Sc5Tl4 (#193) | r2SCAN+rVV10 (remark: the magnetic order is undecided) | largest atomic magnetic moment 0.21 μ_B | μ0M 0.05 T | absolute DOS spin polarization at EF 32 % | ferromagnetic stabilization energy relative to the lowest competing magnetic order 1 meV per magnetic atom
Au2SiTeS2 (Fmmm), (001) surface | the study of adsorption in HSE06 (starting from r2SCAN+rVV10's structures) | ΔE_ads(CO) at the HSE06 level 0.07 eV
CaNb2Ir2 (I4/mmm) | r2SCAN+rVV10 | D_calc 9.93 g/cc | decomposition energy (negative if stable) 21 meV/atom | cohesion energy 6.69 eV atom⁻¹ | N(EF) 0.53 per eV per atom
Y5Ir2O12 (C2/m) | r2SCAN+rVV10 | computed VBM–CBM gap 0.24 eV
RbHgAs (11-20) (#194) | r2SCAN meta-GGA | specific surface energy 0.33 J/m2
TmCo2Ge2 (#139) | r2SCAN meta-GGA | D_calc 9.38 g/cc | decomposition energy (negative if stable) -55 meV/atom | N(EF) 0.34 per eV per atom
antiperovskite Sm3InN | r2SCAN meta-GGA | E_form -1.11 eV atom⁻¹
Hf3CS3 (#214) | r2SCAN meta-GGA | incompressibility 113 GPa